Simulation summary

Task: estimate the LAK on r2SCAN geometries result for a Zn atom (neighbours O at 2.06, 2.10, 2.12 and 2.41 Å; H at 1.55 Å; nearest metal In at 2.88 Å; 1.55 Å from the defect) at interstitial H (charge -1; as H on metal; nearest metals Zn at 1.5 Å, Ga at 2.1 Å, In at 3.3 Å, Zn at 3.4 Å and Ga at 3.5 Å) in amorphous In-Ga-Zn-O (In:Ga:Zn = 1:2:1) (remark: such values missed their lab check; a learned potential made the glass; usually not the lowest form at this charge; includes a lasting rearrangement of the glass).
Answer: zinc-67 quadrupolar coupling C_Q -30.7 MHz and asymmetry parameter of the nuclear quadrupole interaction 0.33

Task: estimate the LAK on r2SCAN geometries result for a Zn atom (bonded to 4 O; 4.00 Å from the defect) at an O vacancy (charge 0; the missing O was bonded to 1 In, 1 Ga and 1 Zn; nearest metals Zn at 1.6 Å, Ga at 1.8 Å, In at 2.5 Å, Zn at 2.6 Å and In at 3.1 Å) in reduced-density amorphous InGaZnO$_{4}$ (ρ = 5.24 g cm⁻³) (remark: such values missed their lab check; a learned potential made the glass; the sign means little, as η is near 1).
Answer: zinc-67 quadrupolar coupling C_Q -23.2 MHz

Q: What does LAK on r2SCAN geometries give for a Zn atom (bonded to 5 O; 3.42 Å from the defect) at an O vacancy (charge 0; the missing O was bonded to 2 In and 2 Zn; nearest metals Zn at 2.1 Å, In at 2.3 Å, Zn at 2.3 Å, In at 2.5 Å and Zn at 2.9 Å) in amorphous In-Ga-Zn oxide (In:Ga:Zn = 5:1:6) (remark: such values missed their lab check; a learned potential made the glass; it may ionize in a larger cell)?
A: The zinc-67 quadrupolar coupling C_Q is -18.4 MHz.

Q: What does HSE06 on r2SCAN geometries give for a Zn atom (bonded to 4 O at 1.97 to 2.07 Å) in amorphous In-Ga-Zn-O (In:Ga:Zn = 2:1:2) (defect-free, quenched sample 1) (remark: such values missed their lab check; a learned potential made the glass)?
A: The zinc-67 quadrupolar coupling C_Q is 33.2 MHz.

Task: estimate the r2SCAN with semicore states result for a Zn atom (bonded to 4 O at 1.92 to 2.01 Å) in amorphous In-Zn-O with In:Zn = 1:3 (defect-free, quenched sample 3) (remark: such values missed their lab check; a learned potential made the glass; the sign means little, as η is near 1).
Answer: zinc-67 quadrupolar coupling C_Q 13.5 MHz

Task: estimate the r2SCAN with semicore states result for a Zn atom (bonded to 4 O at 1.91 to 2.02 Å) (the lower in coupling of 2 such) in amorphous In-Zn-O with In:Zn = 1:2 (defect-free, quenched sample 1) (remark: such values missed their lab check; a learned potential made the glass; the sign means little, as η is near 1).
Answer: zinc-67 quadrupolar coupling C_Q -17.4 MHz

Q: What does r2SCAN with semicore states give for a Zn atom (bonded to 4 O at 1.94 to 2.02 Å) in amorphous In-Zn-O with In:Zn = 1:5 (defect-free, quenched sample 2) (remark: such values missed their lab check; a learned potential made the glass)?
A: The zinc-67 quadrupolar coupling C_Q is 15.9 MHz.

Q: What does HSE06 on r2SCAN geometries give for a Zn atom (bonded to 5 O; 3.28 Å from the defect) at an O vacancy holding two H (charge 0; as two H on metals; the missing O was bonded to 1 In, 1 Ga and 1 Zn; nearest metals Ga at 2.2 Å, Zn at 2.2 Å, In at 2.3 Å, Zn at 3.3 Å and Zn at 3.5 Å) in amorphous In-Ga-Zn oxide (In:Ga:Zn = 1:3:6) (remark: such values missed their lab check; a learned potential made the glass)?
A: The zinc-67 quadrupolar coupling C_Q is 20.9 MHz.

Task: estimate the HSE06 on r2SCAN geometries result for a Zn atom (bonded to 5 O at 1.98 to 2.29 Å) in amorphous In-Ga-Zn oxide (In:Ga:Zn = 1:1:2) (defect-free, quenched sample 1) (remark: such values missed their lab check; a learned potential made the glass; the sign means little, as η is near 1).
Answer: zinc-67 quadrupolar coupling C_Q -18.7 MHz

Task: estimate the HSE06 on r2SCAN geometries result for a Zn atom (bonded to 3 O; to 4 O without the defect; 2.65 Å from the defect) at an O vacancy (charge 0; the missing O was bonded to 2 Ga and 1 Zn; nearest metals Ga at 1.5 Å, Ga at 1.8 Å, Zn at 2.7 Å, Ga at 3.4 Å and Zn at 3.5 Å) in amorphous In-Ga-Zn-O (In:Ga:Zn = 1:3:2) (remark: such values missed their lab check; a learned potential made the glass).
Answer: zinc-67 quadrupolar coupling C_Q 53.4 MHz

Task: estimate the LAK on r2SCAN geometries result for a Zn atom (bonded to 4 O; to 5 O without the defect; 2.34 Å from the defect) at interstitial H (charge +1; as a hydroxyl; nearest metals Zn at 2.3 Å, Zn at 2.3 Å, Zn at 2.7 Å, Zn at 2.7 Å and Ga at 2.8 Å) in amorphous In-Ga-Zn-O (In:Ga:Zn = 2:1:3) (remark: such values missed their lab check; a learned potential made the glass).
Answer: zinc-67 quadrupolar coupling C_Q 23.3 MHz

Task: estimate the r2SCAN meta-GGA result for a Zn atom (bonded to 4 O at 1.91 to 2.03 Å) (the highest in coupling of 3 such) in amorphous In-Zn-O with In:Zn = 1:1 (defect-free, quenched sample 1) (remark: such values missed their lab check; a learned potential made the glass; the sign means little, as η is near 1).
Answer: zinc-67 quadrupolar coupling C_Q 15.4 MHz and asymmetry parameter of the nuclear quadrupole interaction 0.95

Task: estimate the HSE06 on r2SCAN geometries result for a Zn atom (bonded to 5 O at 1.96 to 2.12 Å) in amorphous In-Ga-Zn oxide (In:Ga:Zn = 1:1:4) (defect-free, quenched sample 1) (remark: such values missed their lab check; a learned potential made the glass).
Answer: zinc-67 quadrupolar coupling C_Q -21.0 MHz

Q: What does HSE06 on r2SCAN geometries give for a Zn atom (bonded to 4 O; 3.36 Å from the defect) at interstitial H (charge +1; as a hydroxyl; nearest metals Zn at 2.5 Å, Zn at 2.7 Å, Zn at 2.8 Å, Ga at 2.8 Å and Ga at 3.1 Å) in amorphous Ga-Zn-O with Ga:Zn = 1:2 (remark: such values missed their lab check; a learned potential made the glass; includes a lasting rearrangement of the glass)?
A: The zinc-67 quadrupolar coupling C_Q is -22.1 MHz.

Task: estimate the r2SCAN meta-GGA result for a Zn atom (bonded to 3 O; to 4 O without the defect; 2.00 Å from the defect) at an O vacancy (charge 0; the missing O was bonded to 1 In and 3 Zn; nearest metals In at 1.2 Å, Zn at 2.0 Å, Zn at 2.4 Å, Zn at 2.8 Å and Zn at 3.3 Å) in amorphous In-Ga-Zn-O (In:Ga:Zn = 3:1:1) (remark: such values missed their lab check; a learned potential made the glass).
Answer: zinc-67 quadrupolar coupling C_Q 20.6 MHz and asymmetry parameter of the nuclear quadrupole interaction 0.42

Task: estimate the LAK on r2SCAN geometries result for a Zn atom (bonded to 4 O; 2.66 Å from the defect) at interstitial H (charge -1; as a hydroxyl; nearest metals Zn at 2.6 Å, Zn at 2.6 Å, Zn at 2.6 Å, Zn at 2.7 Å and Zn at 2.7 Å) in amorphous Ga-Zn oxide (Ga:Zn = 2:1) (remark: such values missed their lab check; a learned potential made the glass; metals trap two of the electrons, and in HSE06 such forms are almost never as stable as charge +1; includes a lasting rearrangement of the glass).
Answer: zinc-67 quadrupolar coupling C_Q 16.6 MHz

Q: What does HSE06 on r2SCAN geometries give for a Zn atom (neighbours O at 1.94, 1.94 and 1.98 Å; H at 1.62 Å; nearest metal Zn at 2.88 Å; 1.62 Å from the defect) at interstitial H (charge -1; as H on metal; nearest metals Zn at 1.6 Å, Ga at 1.9 Å, Zn at 2.3 Å, Ga at 2.8 Å and Ga at 3.0 Å) in amorphous In-Ga-Zn oxide (In:Ga:Zn = 2:3:1) (remark: such values missed their lab check; a learned potential made the glass; usually not the lowest form at this charge; the sign means little, as η is near 1)?
A: The zinc-67 quadrupolar coupling C_Q is 8.0 MHz and the asymmetry parameter of the nuclear quadrupole interaction is 0.97.

Q: What does HSE06 on r2SCAN geometries give for a Zn atom (bonded to 3 O; to 4 O without the defect; 2.94 Å from the defect) at an O vacancy holding two H (charge +2; as one H on metal and a hydroxyl; the missing O was bonded to 2 Ga and 2 Zn; nearest metals Ga at 1.8 Å, Zn at 2.6 Å, Zn at 2.9 Å, Ga at 3.0 Å and Zn at 3.1 Å) in amorphous Ga-Zn-O with Ga:Zn = 1:1 (remark: such values missed their lab check; a learned potential made the glass)?
A: The zinc-67 quadrupolar coupling C_Q is 47.4 MHz.

Q: What does r2SCAN meta-GGA give for a Zn atom (bonded to 4 O; to 5 O without the defect; 3.76 Å from the defect) at an O vacancy (charge 0; the missing O was bonded to 2 In, 1 Ga and 1 Zn; nearest metals Ga at 1.5 Å, In at 1.9 Å, Zn at 2.0 Å, In at 2.6 Å and Ga at 3.0 Å) in amorphous In-Ga-Zn-O (In:Ga:Zn = 3:1:2) (remark: such values missed their lab check; a learned potential made the glass)?
A: The zinc-67 quadrupolar coupling C_Q is 26.9 MHz and the asymmetry parameter of the nuclear quadrupole interaction is 0.09.

Q: What does LAK on r2SCAN geometries give for a Zn atom (bonded to 4 O; 2.30 Å from the defect) at interstitial H (charge -1; as H on metal; nearest metals In at 1.8 Å, Zn at 1.9 Å, Zn at 1.9 Å, Zn at 2.3 Å and Ga at 3.2 Å) in amorphous In-Ga-Zn oxide (In:Ga:Zn = 2:1:1) (remark: such values missed their lab check; a learned potential made the glass; usually not the lowest form at this charge)?
A: The zinc-67 quadrupolar coupling C_Q is 15.4 MHz.